Computed values

Task: estimate the r2SCAN + SOC result for holes in LaF3 [Pmmn].
Answer: Seebeck coefficient at 900 K and a carrier concentration of 1e+18 cm⁻³ 868 μV/K, Seebeck coefficient at 900 K and a carrier concentration of 1e+19 cm⁻³ 670 μV/K, Seebeck coefficient at 900 K and a carrier concentration of 1e+20 cm⁻³ 472 μV/K and Seebeck coefficient at 900 K and a carrier concentration of 1e+21 cm⁻³ 279 μV/K

Q: What does HSE06 + SOC give for hole transport in RbVO₂(IO₃)₂ [P-1, triclinic] (remark: The holes are so heavy that they may hop rather than move in bands, which the calculation assumes)?
A: The Seebeck coefficient at 900 K and a carrier concentration of 1e+18 cm⁻³ is 821 μV/K, the Seebeck coefficient at 900 K and a carrier concentration of 1e+19 cm⁻³ is 622 μV/K, the Seebeck coefficient at 900 K and a carrier concentration of 1e+20 cm⁻³ is 424 μV/K and the Seebeck coefficient at 900 K and a carrier concentration of 1e+21 cm⁻³ is 228 μV/K.

Task: estimate the HSE06 + SOC result for holes in K2TeCl6 [P21/c].
Answer: Seebeck coefficient at 900 K and a carrier concentration of 1e+18 cm⁻³ 766 μV/K, Seebeck coefficient at 900 K and a carrier concentration of 1e+19 cm⁻³ 568 μV/K, Seebeck coefficient at 900 K and a carrier concentration of 1e+20 cm⁻³ 369 μV/K and Seebeck coefficient at 900 K and a carrier concentration of 1e+21 cm⁻³ 168 μV/K

Q: What does r2SCAN + SOC give for electrons in Mg2TaN3 [Cmc21]?
A: The Seebeck coefficient at 900 K and a carrier concentration of 1e+18 cm⁻³ is -710 μV/K, the Seebeck coefficient at 900 K and a carrier concentration of 1e+19 cm⁻³ is -512 μV/K, the Seebeck coefficient at 900 K and a carrier concentration of 1e+20 cm⁻³ is -317 μV/K and the Seebeck coefficient at 900 K and a carrier concentration of 1e+21 cm⁻³ is -142 μV/K.

Q: What does HSE06 + SOC give for hole transport in Bi₂O₂S [Pnnm, orthorhombic]?
A: The Seebeck coefficient at 900 K and a carrier concentration of 1e+18 cm⁻³ is 787 μV/K, the Seebeck coefficient at 900 K and a carrier concentration of 1e+19 cm⁻³ is 598 μV/K, the Seebeck coefficient at 900 K and a carrier concentration of 1e+20 cm⁻³ is 402 μV/K and the Seebeck coefficient at 900 K and a carrier concentration of 1e+21 cm⁻³ is 224 μV/K.

Task: estimate the r2SCAN + SOC result for conduction-band electrons in BaAgVS₄ [P2₁/m, monoclinic] (remark: The undoped crystal's own electrons and holes change the coefficient by 10 μV/K or more up to 10¹⁸ per cm³ at 900 K, and the second set's often at heavier doping and lower temperature too. Those values hang on the gap, and on giving electrons and holes the same relaxation time. r2SCAN usually makes a gap too narrow. HSE06 gives these bands a gap of 1.83 eV).
Answer: Seebeck coefficient at 900 K and a carrier concentration of 1e+18 cm⁻³ -448 μV/K, Seebeck coefficient at 900 K and a carrier concentration of 1e+19 cm⁻³ -546 μV/K, Seebeck coefficient at 900 K and a carrier concentration of 1e+20 cm⁻³ -354 μV/K and Seebeck coefficient at 900 K and a carrier concentration of 1e+21 cm⁻³ -171 μV/K

Q: What does r2SCAN + SOC give for conduction-band electrons in PbSnTe₂ [P4/mmm, tetragonal] (remark: The undoped crystal's own electrons and holes change the coefficient by 10 μV/K or more up to 10¹⁹ per cm³ at 300 K, up to 10¹⁹ at 600 K and up to 10²⁰ at 900 K, and the second set's often at heavier doping and lower temperature too. Those values, of which some even have their sign reversed, hang on the gap, and on giving electrons and holes the same relaxation time. r2SCAN usually makes a gap too narrow. HSE06 gives these bands a gap of 0.04 eV)?
A: The Seebeck coefficient at 900 K and a carrier concentration of 1e+19 cm⁻³ is 6 μV/K, the Seebeck coefficient at 900 K and a carrier concentration of 1e+20 cm⁻³ is -115 μV/K and the Seebeck coefficient at 900 K and a carrier concentration of 1e+21 cm⁻³ is -109 μV/K.

Q: What does HSE06 + SOC give for hole transport in ordered Mg₀.₂₅Zn₀.₇₅O [Pmn2₁, orthorhombic]?
A: The Seebeck coefficient at 900 K and a carrier concentration of 1e+18 cm⁻³ is 829 μV/K, the Seebeck coefficient at 900 K and a carrier concentration of 1e+19 cm⁻³ is 630 μV/K, the Seebeck coefficient at 900 K and a carrier concentration of 1e+20 cm⁻³ is 432 μV/K and the Seebeck coefficient at 900 K and a carrier concentration of 1e+21 cm⁻³ is 238 μV/K.

Task: estimate the HSE06 + SOC result for conduction-band electrons in SrO₃ [Aea2, orthorhombic].
Answer: Seebeck coefficient at 900 K and a carrier concentration of 1e+18 cm⁻³ -676 μV/K, Seebeck coefficient at 900 K and a carrier concentration of 1e+19 cm⁻³ -479 μV/K, Seebeck coefficient at 900 K and a carrier concentration of 1e+20 cm⁻³ -286 μV/K and Seebeck coefficient at 900 K and a carrier concentration of 1e+21 cm⁻³ -136 μV/K

Task: estimate the HSE06 + SOC result for hole transport in Ag₂ScInO₄ [P-3m1, trigonal].
Answer: Seebeck coefficient at 900 K and a carrier concentration of 1e+18 cm⁻³ 825 μV/K, Seebeck coefficient at 900 K and a carrier concentration of 1e+19 cm⁻³ 626 μV/K, Seebeck coefficient at 900 K and a carrier concentration of 1e+20 cm⁻³ 428 μV/K and Seebeck coefficient at 900 K and a carrier concentration of 1e+21 cm⁻³ 232 μV/K

Q: What does r2SCAN + SOC give for conduction-band electrons in BaZrV₂O₈ [P-3m1, trigonal]?
A: The Seebeck coefficient at 900 K and a carrier concentration of 1e+18 cm⁻³ is -745 μV/K, the Seebeck coefficient at 900 K and a carrier concentration of 1e+19 cm⁻³ is -547 μV/K, the Seebeck coefficient at 900 K and a carrier concentration of 1e+20 cm⁻³ is -350 μV/K and the Seebeck coefficient at 900 K and a carrier concentration of 1e+21 cm⁻³ is -164 μV/K.

Task: estimate the r2SCAN + SOC result for conduction-band electrons in Na₂Mg(SeO₄)₂·2H₂O [P-1, triclinic].
Answer: Seebeck coefficient at 900 K and a carrier concentration of 1e+18 cm⁻³ -561 μV/K, Seebeck coefficient at 900 K and a carrier concentration of 1e+19 cm⁻³ -364 μV/K and Seebeck coefficient at 900 K and a carrier concentration of 1e+20 cm⁻³ -178 μV/K

Q: What does HSE06 + SOC give for holes in CdZn2Se3 [Cc]?
A: The Seebeck coefficient at 900 K and a carrier concentration of 1e+18 cm⁻³ is 666 μV/K, the Seebeck coefficient at 900 K and a carrier concentration of 1e+19 cm⁻³ is 468 μV/K, the Seebeck coefficient at 900 K and a carrier concentration of 1e+20 cm⁻³ is 277 μV/K and the Seebeck coefficient at 900 K and a carrier concentration of 1e+21 cm⁻³ is 120 μV/K.

Task: estimate the HSE06 + SOC result for hole transport in C₁₂H₆Li₂O₄ [P2₁/c, monoclinic].
Answer: Seebeck coefficient at 900 K and a carrier concentration of 1e+18 cm⁻³ 765 μV/K, Seebeck coefficient at 900 K and a carrier concentration of 1e+19 cm⁻³ 566 μV/K, Seebeck coefficient at 900 K and a carrier concentration of 1e+20 cm⁻³ 367 μV/K and Seebeck coefficient at 900 K and a carrier concentration of 1e+21 cm⁻³ 162 μV/K

Task: estimate the r2SCAN + SOC result for holes in SrCaMgAsP [Cmc21].
Answer: Seebeck coefficient at 900 K and a carrier concentration of 1e+18 cm⁻³ 655 μV/K, Seebeck coefficient at 900 K and a carrier concentration of 1e+19 cm⁻³ 458 μV/K, Seebeck coefficient at 900 K and a carrier concentration of 1e+20 cm⁻³ 270 μV/K and Seebeck coefficient at 900 K and a carrier concentration of 1e+21 cm⁻³ 119 μV/K

Task: estimate the r2SCAN + SOC result for conduction-band electrons in Ca₂Nb₂O₇ [C2/m, monoclinic].
Answer: Seebeck coefficient at 900 K and a carrier concentration of 1e+18 cm⁻³ -808 μV/K, Seebeck coefficient at 900 K and a carrier concentration of 1e+19 cm⁻³ -610 μV/K, Seebeck coefficient at 900 K and a carrier concentration of 1e+20 cm⁻³ -411 μV/K and Seebeck coefficient at 900 K and a carrier concentration of 1e+21 cm⁻³ -211 μV/K